First-principles data

At the r2SCAN+rVV10 level, anatase TiO2 with 1 Sc for Ti and 1 F for O in 16 formula units (lowest arrangement found, stress-free, space group Pmm2) (remark: not checked against measurements) shows a mean bond length of Ti of 1.942 Å, a shortest bond of Ti of 1.837 Å, an effective coordination number of Ti of 5.9, a largest displacement of Ti from its ideal site of 0.12 Å, a mean bond length of Sc of 2.070 Å and a shortest bond of Sc of 2.009 Å. At the ωB97M-V//ωB97X-D3(BJ) level, IrOBr⁻ formation by gas-phase elimination of atomic O from IrO2Br⁻ (remark: not checked against measurements; unsure, as CCSD(T) disagrees; a ground state's spin is unsure) shows a dissociation energy at 0 K of 4.72 eV. According to PBE0-D3(BJ), gaseous Mg(dmamp)2 (dmamp: 1-dimethylamino-2-methyl-2-propoxo) has a Mg-O distance (centre to ligand) of 1.879 Å, a Mg-N distance (centre to ligand) of 2.171 Å, an intrinsic atomic orbital charge on the central Mg of 1.63 e and a Bader charge on the central Mg of 1.72 e. According to RPBE//r2SCAN+rVV10, the etch step (*O)3Si(OH) + HCOOH(g) → (*O)2Si(OCHO)(OH) + *OH (HCOOH breaking the Si-O back bond) on a-SiO2 surface with OH coverage of 4.1 nm⁻² (at the Si that starts bonded to O at 1.59, O at 1.62, O at 1.64 and O at 1.65 Å, whose 1.62 Å bond breaks, 1.45 nm² cell) (remark: r2SCAN+rVV10 missed its lab check on barriers; one patch of a glass that a learned potential made; one site of one small amorphous model; the saddle may be that of another motion; the surface is metastable, as it has a lower form) has an activation barrier (from the adsorbed state) of 1.53 eV, a transition-state energy (relative to the separated reactants) of 1.23 eV and a reverse barrier of 0.09 eV.